First-principles data

## migration of Ru along a Σ3 [1-10](112) symmetric tilt grain boundary in fcc-Rh
DFT (PBEsol) results
remark: the same calculation in r2SCAN missed its lab check
relative stability of substitutional Ru (energy above the lowest-energy Ru state there): 0.00 eV
energy of substitutional Ru paired with an Rh-site vacancy, relative to the lowest-energy Ru state there: 1.69 eV
energy of the Ru interstitial/interstitialcy relative to the lowest-energy Ru configuration there: 2.83 eV

## migration of Ru along a Σ3 [1-10](111) symmetric tilt grain boundary in fcc-Cu
DFT (PBEsol) results
remark: the same calculation in r2SCAN missed its lab check
relative stability of substitutional Ru (energy above the lowest-energy Ru state there): 0.00 eV
energy of substitutional Ru paired with an Cu-site vacancy, relative to the lowest-energy Ru state there: 1.26 eV

## Ru solute diffusion along the fcc-Ir Σ7 (321)/[-111] symmetric tilt GB
DFT (PBEsol) results
remark: the same calculation in r2SCAN missed its lab check
relative stability of substitutional Ru (energy above the lowest-energy Ru state there): 0.00 eV
energy of substitutional Ru paired with an Ir-site vacancy, relative to the lowest-energy Ru state there: 1.56 eV

## Ru diffusion along the coincidence interface between Rh (111) and the O-terminated (0001) face of α-quartz SiO2, 13:4 lattice match, 13.9° rotation, strains of -1.5% and -1.5% in SiO2
DFT (PBEsol) results
remark: the same calculation in r2SCAN missed its lab check; an idealized interface
relative stability of substitutional Ru (energy above the lowest-energy Ru state there): 0.22 eV
energy of substitutional Ru paired with an Rh-site vacancy, relative to the lowest-energy Ru state there: 0.00 eV
energy of the Ru interstitial/interstitialcy relative to the lowest-energy Ru configuration there: 1.43 eV